* hydroxylated wurtzite ZnO(0001) with 5.6 bridging OH per nm², in which 1.8 OH per nm² have been swapped for Cl, 1.08 nm^2 surface supercell: r²SCAN+rVV10 (remark: a rebuilt layer, which a real surface needn't reach; from a provisional projection; the polar slab has an unscreened field) mean Cl-Zn ICOHP (added Cl bonded to 2 Zn) -1.23 eV, mean Cl-Zn bond order ICOBI (added Cl bonded to 2 Zn) 0.20